{"formula": "monoclinic HfO2", "sg": "P21/c", "case": "Al on Hf's site next to Ta on Hf's site, charge -1, spin 1/2, about C1 symmetry, nucleus: Hf with 7 O at 2.03 to 2.25 Å, 3.38 Å from the atom with the most spin", "xc": "HSE", "local spin population from Voronoi analysis [electrons]": 0.006, "local s-channel spin population (PAW-sphere projection) [electrons]": 0.001, "d-orbital spin population in the atom's PAW sphere [electrons]": 0.005}
{"formula": "tetragonal (P42/nmc) phase of ZrO2 with cation-site Y on 3.12% of cation sites and anion-site Cl on 1.56% of anion sites", "case": "zero stress, one Zr31YO63Cl special quasirandom structure (SQS)", "xc": "GGA-PBEsol", "remark": "not checked against measurements", "minimum pseudocubic lattice parameter [angstrom]": 5.104, "intermediate pseudocubic lattice constant [angstrom]": 5.106, "maximum pseudocubic lattice parameter [angstrom]": 5.227}